SrAg₅ (F4̄3m) / DFT-r2SCAN / enthalpy of formation: -0.15 eV/atom
BaTa₂O₆ (P4/mmm) / RPA@r2SCAN / enthalpy of formation: -3.17 eV/atom